1. Bi2Si4O11 (space group P42/m): HSE06 calculated smallest direct gap 5.73 eV, calculated density 4.08 g cm⁻³, energy relative to competing phases 55 meV/atom
2. W₄GaMg₂CuO₁₆ (space group P2/c): HSE06 calculated electronic band gap E_g with SOC included 2.15 eV, calculated density 7.45 g cm⁻³, energy relative to competing phases 29 meV/atom